Computed values

At the DFT (LDA) level, Ca2RbCsAsSb (No. 99) (remark: doubtful: it includes the strain energy of another functional's geometry) shows an energy of mixing from Cs2Ca2AsSb and Rb2Ca2AsSb in the P4mm structure of 2.952 meV/atom.